First-principles data

| formula | symmetry | system | theory | remark | result |
|---|---|---|---|---|---|
| RuPdGe$_{2}$ | P2$_{1}$ | - | DFT-PBE | doubtful | D(E) averaged from about 0.2 eV below to about 0.2 eV above E$_{F}$ 0.194 states/eV per atom |
| C15 CaNi$_{2}$ | Fd-3m | - | DFT (LDA) | - | D(E) averaged from about 0.2 eV below to about 0.2 eV above E$_{F}$ 0.919 states/eV per atom |
| Ba$_{2}$FeVO$_{6}$ | Pmm2 | - | DFT-r2SCAN | - | D(E) averaged from about 0.2 eV below to about 0.2 eV above E$_{F}$ 0.178 states/eV per atom; spin polarization ratio near the Fermi energy -24.86 %; max. atomic spin moment m$_{s}$ 3.580 μB |
| rutile NbO$_{2}$ | - | under 4 GPa pressure | WC | - | D(E) averaged from about 0.2 eV below to about 0.2 eV above E$_{F}$ 0.497 states/eV per atom |
| Nb$_{2}$CGe | P6$_{3}$/mmc | in the unit cell of Nb$_{2}$CIn | WC | - | D(E) averaged from about 0.2 eV below to about 0.2 eV above E$_{F}$ 0.534 states/eV per atom |
| PdPb4 | Ccce | - | DFT-PBE | doubtful | D(E) averaged from about 0.2 eV below to about 0.2 eV above E$_{F}$ 0.506 states/eV per atom |
| RuCoNiSi$_{6}$ | I4mm | under 1.5 GPa pressure | DFT-PBEsol | - | D(E) averaged from about 0.2 eV below to about 0.2 eV above E$_{F}$ 0.358 states/eV per atom |
| TaNb3C4 | R-3m | - | DFT-PBEsol | - | D(E) averaged from about 0.2 eV below to about 0.2 eV above E$_{F}$ 0.358 states/eV per atom; G$_{Hill}$ 221.1 GPa; Hill-averaged Young's modulus 541.2 GPa; elastic constant C$_{11}$ 607.1 GPa; elastic constant C$_{12}$ 166.6 GPa; elastic constant C$_{13}$ 206.4 GPa |
| ZrAg5Sn2 | Pmm2 | - | DFT (LDA) | - | D(E) averaged from about 0.2 eV below to about 0.2 eV above E$_{F}$ 0.423 states/eV per atom |
| TiN | Fm-3m | in the unit cell of HfN | PBE+SOC | - | D(E) averaged from about 0.2 eV below to about 0.2 eV above E$_{F}$ 0.567 states/eV per atom; mean Fermi speed 5.578 10⁵ m/s |
| SnS$_{2}$ | - | two-dimensional (2D) nanosheet, in the unit cell of WS$_{2}$ | DFT-PBE | - | D(E) averaged from about 0.2 eV below to about 0.2 eV above E$_{F}$ 0.530 states/eV per atom |
| HfMoCN | R3m | on the lattice of TiMoCN | optB88-vdW | - | D(E) averaged from about 0.2 eV below to about 0.2 eV above E$_{F}$ 0.333 states/eV per atom; mean Fermi speed 5.814 10⁵ m/s |
| PtTi | Pm-3m | in the unit cell of CoTi | DFT-PBEsol | - | D(E) averaged from about 0.2 eV below to about 0.2 eV above E$_{F}$ 1.246 states/eV per atom; mean Fermi speed 4.642 10⁵ m/s; elastic constant C$_{11}$ 346.8 GPa; elastic constant C$_{12}$ 513.9 GPa; elastic constant C$_{44}$ 132.3 GPa |
| ScMgGe | P6$_{3}$/mmc | - | DFT-PBEsol | - | D(E) averaged from about 0.2 eV below to about 0.2 eV above E$_{F}$ 0.406 states/eV per atom |
| NbSnTe$_{4}$ | P3m1 | - | PBE+D3(BJ) | - | D(E) averaged from about 0.2 eV below to about 0.2 eV above E$_{F}$ 0.826 states/eV per atom |
| PdNiSi | F-43m | - | DFT-r2SCAN | - | D(E) averaged from about 0.2 eV below to about 0.2 eV above E$_{F}$ 0.585 states/eV per atom; mean Fermi speed 6.970 10⁵ m/s |
| SnNbMoSe$_{6}$ | P3m1 | under 4 GPa pressure | rev-vdW-DF2 | - | D(E) averaged from about 0.2 eV below to about 0.2 eV above E$_{F}$ 0.394 states/eV per atom |
| Mg$_{2}$CuO$_{3}$ | Immm | - | DFT-PBEsol | - | D(E) averaged from about 0.2 eV below to about 0.2 eV above E$_{F}$ 0.546 states/eV per atom; spin polarization ratio near the Fermi energy -50.06 %; max. atomic spin moment m$_{s}$ 0.402 μB |
| hcp Ta | P63/mmc | - | DFT-PBEsol | - | D(E) averaged from about 0.2 eV below to about 0.2 eV above E$_{F}$ 1.253 states/eV per atom; mean Fermi speed 5.053 10⁵ m/s; total energy with respect to the body-centered cubic phase 295.0 meV/atom |
| ZrTiNbN$_{3}$ | I4mm | - | DFT-PBE | - | D(E) averaged from about 0.2 eV below to about 0.2 eV above E$_{F}$ 0.438 states/eV per atom |
| ZrNb$_{2}$C$_{3}$ | P-3m1 | - | DFT (LDA) | - | D(E) averaged from about 0.2 eV below to about 0.2 eV above E$_{F}$ 0.310 states/eV per atom |
| La2AgInSb4 | P-4m2 | at 3 GPa | DFT-PBEsol | - | D(E) averaged from about 0.2 eV below to about 0.2 eV above E$_{F}$ 0.457 states/eV per atom |
| ScHfFe4 | F-43m | -3% biaxial strain in the (110) plane | DFT-PBEsol | - | D(E) averaged from about 0.2 eV below to about 0.2 eV above E$_{F}$ 0.910 states/eV per atom; spin polarization ratio near the Fermi energy 9.02 %; max. atomic spin moment m$_{s}$ 1.547 μB; mean in-plane stress (negative in compression) -9.505 GPa |
| PtAg | P6$_{3}$/mmc | in the unit cell of CoAg | DFT-PBE | doubtful | D(E) averaged from about 0.2 eV below to about 0.2 eV above E$_{F}$ 0.337 states/eV per atom |
| theta-TaN | P-6m2 | +3% biaxial (0001) strain at constant perpendicular cell length | DFT-r2SCAN | - | D(E) averaged from about 0.2 eV below to about 0.2 eV above E$_{F}$ 0.032 states/eV per atom; ΔE vs. the undeformed cell 49.62 meV/atom; mean in-plane stress (negative in compression) 23.07 GPa |
| TaCr$_{3}$Si$_{4}$ | R3 | ε = +3% along [0001], all other strain components zero | revPBE | - | D(E) averaged from about 0.2 eV below to about 0.2 eV above E$_{F}$ 0.957 states/eV per atom; ΔE vs. the undeformed cell 12.02 meV/atom; σ$_{uniaxial}$ (tensile > 0) 9.236 GPa |
| Nb$_{2}$W$_{3}$C$_{2}$N$_{3}$ | P-6m2 | - | SCAN | - | D(E) averaged from about 0.2 eV below to about 0.2 eV above E$_{F}$ 0.232 states/eV per atom |
| RhCoAl$_{4}$ | P4/mmm | - | DFT (LDA) | - | D(E) averaged from about 0.2 eV below to about 0.2 eV above E$_{F}$ 0.426 states/eV per atom |
| Ti$_{2}$CoCu | P4/mmm | - | DFT-PBE | - | D(E) averaged from about 0.2 eV below to about 0.2 eV above E$_{F}$ 1.206 states/eV per atom; spin polarization ratio near the Fermi energy 9.34 %; max. atomic spin moment m$_{s}$ 0.796 μB |
| Cs$_{2}$PbHgBr$_{6}$ | P4/mmm | - | DFT-PBE | doubtful | D(E) averaged from about 0.2 eV below to about 0.2 eV above E$_{F}$ 0.024 states/eV per atom |
| Hf$_{2}$S$_{3}$Se | P3m1 | - | PBE+D3(BJ) | doubtful | D(E) averaged from about 0.2 eV below to about 0.2 eV above E$_{F}$ 0.117 states/eV per atom |
| TiMoN$_{2}$ | P-6m2 | - | optB88-vdW | - | D(E) averaged from about 0.2 eV below to about 0.2 eV above E$_{F}$ 0.346 states/eV per atom; mean Fermi speed 2.036 10⁵ m/s |